Crystal  System  Method  Remark  Lower bound on log₁₀(r_Cu,ox/r_SiO₂) for oxidized Cu at 150 °C  Upper estimate of the log10 relative uptake rate, surface-oxidized Cu versus SiO₂, at 150 °C
Cu₂O(100) (native Cu oxide model, 5.6 bridging OH/nm²) vs. a-SiO₂ (4.1 OH/nm²)  initial uptake of dichlorobis(cyclopentadienyl)hafnium with no inhibitor, partial pressure of the precursor: 10 Pa  transition-state theory on HSE06-D3(BJ)//r2SCAN+rVV10 (no better than guessing on published processes)  r2SCAN+rVV10 missed its lab check on sticking probabilities; first steps on ideal surfaces, not a film's selectivity; one patch of a glass that a learned potential made; the limits are for a further step that takes 1 s or no time; the reference surface relaxed to a lower form; the slab has a lower form; this approach missed its lab check on selectivity; uptake on SiO2 may be too low  0.0  1.8